Calculated properties

| compound | space group | case | theory | result |
|---|---|---|---|---|
| K2CdThTe4 | P2/m | - | r2SCAN | lattice constant a 7.901 Å; lattice constant b 4.530 Å; lattice constant c 8.655 Å; density 5.290 g/cm³; mean distance to the nearest neighbour 3.188 Å; β of the conventional cell 109.0 ° |
| NbRh2Al3 | P4/mmm | - | r2SCAN | lattice constant a 2.949 Å; lattice constant c 9.905 Å; density 7.320 g/cm³; mean distance to the nearest neighbour 2.612 Å; shortest distance from Al to its first shell of neighbours 2.560 Å; longest distance from Al to its first shell of neighbours 2.998 Å |
| V2RhPt | P4/mmm | - | r2SCAN | lattice constant a 3.813 Å; lattice constant c 3.766 Å; density 12.13 g/cm³; mean distance to the nearest neighbour 2.680 Å; mean distance from V to its 12 nearest neighbours 2.685 Å |
| ordered CaSn0.5Ge0.5Se2 | P2/m | (001) biaxial strain, ε = -2.25% | r2SCAN | lattice constant a 7.074 Å; lattice constant b 4.080 Å; lattice constant c 7.386 Å; density 4.827 g/cm³; mean distance to the nearest neighbour 2.915 Å; shortest distance from Ca to its first shell of neighbours 2.905 Å |
| Zr2RuIn | P4/mmm | - | r2SCAN | lattice constant a 3.170 Å; lattice constant c 7.939 Å; density 8.294 g/cm³; mean distance to the nearest neighbour 2.890 Å; shortest distance from Ru to its first shell of neighbours 2.797 Å; longest distance from Ru to its first shell of neighbours 2.797 Å |
| W4Mo3 | R3m | - | r2SCAN | lattice constant a 4.472 Å; lattice constant c 19.15 Å; density 15.37 g/cm³; mean distance to the nearest neighbour 2.735 Å |
| Hf2SnSSe5 | Cm | - | rVV10 | lattice constant a 6.678 Å; lattice constant b 11.43 Å; lattice constant c 6.135 Å; density 6.399 g/cm³; mean distance to the nearest neighbour 2.652 Å; β of the conventional cell 90.62 ° |
| CaCd2ZnSe4 | R3m | - | HSE06 | lattice constant a 4.320 Å; lattice constant c 43.05 Å; density 4.628 g/cm³; mean distance to the nearest neighbour 2.608 Å; shortest distance from Se to its first shell of neighbours 2.456 Å; longest distance from Se to its first shell of neighbours 2.883 Å |